Mn2Zr5O12 [No. 2] | r2SCAN+U | mass density 5.48 g/cc | ΔE vs. competing phases 34 meV/atom
CoGa2Al [Cmcm] | r2SCAN | mass density 6.74 g/cc | ΔE vs. competing phases 87 meV/atom | atomisation energy per atom 3.68 eV atom⁻¹ | total density of states (TDOS) at EF 0.26 per eV per atom
Rh2Zn2H [No. 64] | r2SCAN | average volume per atom 11.4 Å3/atom
CoZn [No. 123] | the RPA on formation and cohesion (on r2SCAN's orbitals) | RPA atomization energy per atom 2.63 eV atom⁻¹
W3Ge2 [I4/mmm] | r2SCAN | mass density 15.11 g/cc | ΔE vs. competing phases 94 meV/atom | atomisation energy per atom 6.24 eV atom⁻¹ | total density of states (TDOS) at EF 0.28 per eV per atom
CaCoSi [No. 129] | r2SCAN | G 46 GPa | elastic modulus (E) 112 GPa
Mn3B [No. 63] | r2SCAN | EFM − E_min (minimum over collinear and non-collinear orders) 215 meV per magnetic atom
Y2ZrGeSe6 [P21/c] | HSE06+D3 | magnetic moment per atom 0.00 μB/atom